Computed values

[ωB97M-V//ωB97X-D3(BJ)] the gas-phase dissociation NEtMe⁻ → C2H5⁻ + NMe, parent molecule: ethylmethylaminyl radical (remark: not checked against measurements): D(0 K) = 3.91 eV